DFT results

At the SOGGA level, PdPt₅NiSn [Pmmm, no. 47] shows a mean atomic volume of 14.8 Å3/atom.

At the r2SCAN+D3(BJ) level, InAl₃Ga₂Se₅S [Cm, no. 8] shows a mean atomic volume of 24.9 Å3/atom.